Simulation summary

Formula  Space group  Case  Functional  ΔH_f [eV atom⁻¹]
NH₄PbCl₃  Pna2₁  ISPIN = 1  r2SCAN+rVV10  -0.9
CsGaS₃  P2₁/c  -  r2SCAN+rVV10  -1.0
Tl8ZnSn7P8S32  P1  -  HSEsol  -0.4
Sr₁₃Ir₂  P-1  -  r2SCAN  -0.1